Simulation summary

When an adlayer of atomic Ti on Si-terminated C54-TiSi2(111) (1.36 nm² cell) is calculated with r2SCAN+rVV10//rev-vdW-DF2 (remark: not checked against measurements; the surface itself rearranges; lies above a mixture of thinner and denser layers in rev-vdW-DF2; may include the slab's own magnetism; the program warned about an electronic state; may be far too high, as forms that rebuild the surface were set aside), the mean formation energy per adsorbate at 5.9 per nm², against Ti(s) is -0.22 eV.

We ran RPBE on the Σ37 (750)[001] symmetric tilt grain boundary in fcc Cu (remark: not checked against measurements) and found that its work of separation, W$_{sep}$ is 2.15 J m-2.